Simulation summary

Tm2O3 [C2/m] / DFT-r2SCAN / distance to the next valence band: 0.01 eV
MnZn3Ga [#15] / DFT-r2SCAN / formation energy: -0.03 eV/atom
BaSr2In [#99] / DFT-r2SCAN / bulk modulus: 16 GPa
MgRuSn [#107] / DFT-r2SCAN / interband onset: 0.45 eV / sunlight absorbed by an opaque piece: 51 % / daylight through a 10 nm film: 14 % / width of hyperbolic range: 0.00 eV / mean interband ε2 from 800 to 2500 nm: 9.0